Computed values

Crystal  Symmetry  Method  V/N [Å^3/atom]
NbVGa6  C2/m  PET-MAD-S 1.6 (machine-learned potential)  15.0
InN<sub>5</sub>Sc<sub>2</sub>Y<sub>2</sub>  R-3m, rhombohedral  PBEsol  12.7